{"formula": "•Si≡O_3 centre near the Si(001)/SiO2 interface (model 3)", "case": "3.6 Å into the amorphous SiO2 from interface 2, total charge 0, reaction: Si• + H2O → Si-OH + H", "xc": "r2SCAN", "remark": "one path at one site in one model; the released atom ends up bonded, not free; not checked against measurements", "ΔE‡ (forward) [eV]": 0.93}
{"formula": "gas-phase reaction Ru(acac)3 → Ru(acac)2(CH3) + CH3C(O)CHCO", "case": "acac: acetylacetonate", "xc": "r²SCAN+rVV10//ωB97M-V", "remark": "the same calculation in ωB97M-V missed its lab check on main-group barriers; the saddle lies below the separated products; a bond opens before this saddle, over an unknown barrier", "one-step enthalpy of activation, 298 K [kJ mol⁻¹]": 204.5}
{"formula": "alpha-Ta", "case": "beryllium at a substitutional site", "xc": "PBEsol", "remark": "this method missed its lab check", "isotropic elastic dipole (positive for lattice expansion) [eV]": -8.3}
{"formula": "surface-bound SiI4 on silicon-terminated tetragonal WSi2(112)", "xc": "rev-vdW-DF2", "remark": "this method missed its lab check; a pose with a barely broken bond is lower; some starts fell apart, so it may be short-lived", "Ead (negative = bound) [eV]": -0.81, "formation energy referenced to gas-phase HI, SiH4 and H2 [eV]": -3.48}